First-principles data

- TbOBr (R-3m): HSE (remark: 4f levels left out) calculated band gap 3.60 eV
- KGe3As3 (Pnma): HSE calculated least direct gap 1.27 eV, calculated band gap with spin-orbit coupling 1.11 eV